Task: estimate the r2SCAN+rVV10 result for a Co atom (in C11H10Co2O5; bonded to 5 C and Co, and to Ti of the surface) of the adsorbed product of the step CCTBA → CO* + C11H10Co2O5* (CCTBA dissociates at its Co-C bond) on bare TiN(100) (coverage 0.86 per nm²) (remark: the product may have lower forms).
Answer: length of the shortest cobalt–carbon bond 1.70 Å, distance from Co to its farthest bonded C neighbor 2.19 Å, internuclear distance of the cobalt-cobalt bond 2.45 Å, bond length between adsorbate Co and surface Ti 3.01 Å and height h above the top non-H atom of the adsorbate-free slab 3.0 Å